| Crystal | Space group | Case | Functional | Remark | Only stable charge [e] |
|---|---|---|---|---|---|
| Mg3CdTe4 | P-43m, #215 | Mn replacing Mg (Mn_Mg), an ordered alloy | HSE | this method missed its lab check | 0.00 |
| BiSbTe3 | P2/m, #10 | Ar at an interstitial site (Ar_i), an ordered alloy | HSE | a lower state may be missing; this method missed its lab check | 0.00 |